At the PET-OMat-S (machine-learned potential) level, rhombohedral ZrHfAsP (R3m, rhombohedral) (remark: without LO-TO splitting) shows a highest phonon wavenumber at q = 0 (without LO–TO splitting) of 372 cm^-1.

At the r2SCAN level, AgSn5 (Cmmm) shows a DOS within ~0.2 eV of E_F of 0.466 states/eV per atom.

At the r2SCAN+rVV10 level, the tetragonal CuTiHf (110) surface (P4/nmm, tetragonal) (10.8 Å slab) shows an electron work function of 4.07 eV.

According to LDA, W2C (Pbcn) has a DOS within ~0.4 eV of E_F of 0.491 states/eV per atom.

According to r2SCAN+D3(BJ)-ATM, Br incorporated on the S sublattice (Br_S) (next to 2 Ti and 1 Zr) in monoclinic TiZrS4 (C2/m, monoclinic) (site fraction 1/24) (remark: doubtful) has a total spin magnetic moment of the cell of 0.431 Bohr magnetons and a highest spin magnetic moment among all atomic sites of 0.173 Bohr magnetons.

According to SevenNet-0 (machine-learned potential), a neutral O interstitial defect (O_i) in monoclinic Zn2Cd2SeTe3 (Pm, monoclinic) (32-atom simulation cell, with respect to the elemental phases) has a formation enthalpy of -0.33 eV.

According to PBEsol, the trigonal Y2CaTe3 (11-20) surface (P-3m1, trigonal) (4.4 Å slab) has an ionization energy of 3.02 eV.

According to LDA, the orthorhombic MgBaSi (010) surface (Pnma, orthorhombic) (9.5 Å slab) (remark: doubtful: it includes the strain energy of another functional's geometry) has a surface formation energy of 0.87 J/m2.

According to SevenNet-0 (machine-learned potential), rhombohedral Mo4V (R-3m, rhombohedral) has a volume of 15.4 Å³ per atom.

According to MVS, the rhombohedral GaPdSrBa (11-20) surface (R3m, rhombohedral) (6.7 Å slab) has a DOS within ~0.2 eV of E_F of 0.895 states/eV per atom.

At the LDA level, the cation-ordered orthorhombic TiZnN2 (010) surface (16.2 Å slab) shows a conduction band minimum below the vacuum level of 2.95 eV.

According to PBEsol, tetragonal Zn2Rh3Mo (P4/mmm, tetragonal) has a volume of 13.5 Å³ per atom.